* cubic diamond (carbon), Ag on a lattice site, overall spin moment 1 μB when the defect charge is +2, 2 μB when it is +1: DFT-HSE06 (remark: the spin is unsure; such energies were too low in their lab check) vertical emission energy if radiative (electron capture at charge +2) 4.72 eV, vertical photoionization energy (electron release from charge +1) 5.08 eV, vertical emission energy if radiative (hole capture at charge +1) 0.22 eV, vertical photoionization energy (hole release from charge +2) 0.57 eV
* zinc-blende InP [F-43m], interstitial In, net spin 1 μB at charge +2 and 0 μB at charge +1: DFT-HSE06 (remark: such energies were too low in their lab check) vertical emission energy if radiative (electron capture at charge +2) 0.33 eV, vertical photoionization energy (electron release from charge +1) 0.71 eV, vertical emission energy if radiative (hole capture at charge +1) 0.64 eV, vertical photoionization energy (hole release from charge +2) 1.02 eV
* bixbyite In2O3 [Ia-3], Na on In's site, on the In site with 6 O neighbours at a mean 2.19 Å, net spin 1 μB at charge +1 and 0 μB at charge 0: DFT-r2SCAN (remark: the same atoms are lower as another defect; such energies were too low in their lab check) vertical emission energy if radiative (electron capture at charge +1) 0.08 eV
* A-lanthanum sesquioxide, Ni substituting for La, overall spin moment 3 μB when the defect charge is 0, 2 μB when it is -1: DD-r2SCAN (remark: the host also self-traps holes; such values missed their lab check) vertical emission energy if radiative (hole capture at charge -1) 0.63 eV, vertical photoionization energy (hole release from charge 0) 3.43 eV
* wurtzite gallium mononitride, Mg substituting for Ga neighboring a N monovacancy, overall spin moment 1 μB when the defect charge is +1, 0 μB when it is 0: HISS (remark: one charge is never the lowest (negative U); such values missed their lab check) vertical emission energy if radiative (electron capture at charge +1) 1.76 eV, vertical photoionization energy (electron release from charge 0) 3.79 eV, vertical emission energy if radiative (hole capture at charge 0) 0.27 eV, vertical photoionization energy (hole release from charge +1) 2.30 eV
* 4H-SiC [P63mc], Mg on Si's site next to a vacancy of Si, on the quasi-cubic site of Si and the quasi-cubic site of Si, net spin 1 μB at charge -1 and 2 μB at charge -2, in a metastable form at charge -2: DD-r2SCAN (remark: the same atoms are lower as another defect; may be a broken-symmetry spin state; the spin is unsure; the pair isn't bound at some charges; such values missed their lab check) vertical emission energy if radiative (electron capture at charge -1) 1.20 eV, vertical photoionization energy (electron release from charge -2) 2.41 eV, vertical emission energy if radiative (hole capture at charge -2) 1.09 eV, vertical photoionization energy (hole release from charge -1) 2.31 eV
* monoclinic gallium sesquioxide, Na substituting for Ga, Ga site in a shell of 6 O, mean radius 2.00 Å, charge states -1 and -2 with net moments of 1 μB and 0 μB respectively: DFT-r2SCAN (remark: the host also self-traps holes; such energies were too low in their lab check) vertical emission energy if radiative (hole capture at charge -2) 0.26 eV, vertical photoionization energy (hole release from charge -1) 1.24 eV
* wurtzite AlN [P63mc], Au on Al's site, net spin 2 μB at charge +2 and 3 μB at charge +1: DFT-r2SCAN (remark: one charge would lose its carrier to a band; such energies were too low in their lab check) vertical emission energy if radiative (electron capture at charge +2) 4.63 eV, vertical photoionization energy (hole release from charge +2) 0.28 eV
* corundum (aluminum(III) oxide), Sn substituting for Al, overall spin moment 0 μB when the defect charge is +1, 1 μB when it is 0: DFT-r2SCAN (remark: one charge is never the lowest (negative U); such energies were too low in their lab check) vertical emission energy if radiative (electron capture at charge +1) 0.32 eV, vertical photoionization energy (electron release from charge 0) 3.77 eV, vertical emission energy if radiative (hole capture at charge 0) 3.38 eV, vertical photoionization energy (hole release from charge +1) 6.83 eV
* zinc blende ZnS, Ti substituting for Zn, overall spin moment 1 μB when the defect charge is +1, 2 μB when it is 0: DD-r2SCAN (remark: such values missed their lab check) vertical emission energy if radiative (electron capture at charge +1) 1.53 eV, vertical photoionization energy (electron release from charge 0) 2.34 eV, vertical emission energy if radiative (hole capture at charge 0) 1.59 eV, vertical photoionization energy (hole release from charge +1) 2.40 eV
* diamond cubic elemental silicon, Pt on a lattice site neighboring Se on a lattice site, overall spin moment 0 μB when the defect charge is +2, 1 μB when it is +1: DFT-r2SCAN (remark: such energies were too low in their lab check) vertical emission energy if radiative (electron capture at charge +2) 0.57 eV, vertical photoionization energy (electron release from charge +1) 0.76 eV, vertical photoionization energy (hole release from charge +2) 0.20 eV
* anatase (titanium(IV) oxide), Fe substituting for Ti, overall spin moment 4 μB when the defect charge is 0, 5 μB when it is -1: DFT-r2SCAN (remark: the host also self-traps holes; such energies were too low in their lab check) vertical emission energy if radiative (hole capture at charge -1) 0.06 eV, vertical photoionization energy (hole release from charge 0) 2.10 eV